Q: What does MS-B86bl give for ScTe2 [Immm, No. 71] (+1.5% [010] uniaxial strain)?
A: The DOS within ~0.2 eV of E_F is 0.323 states/eV per atom.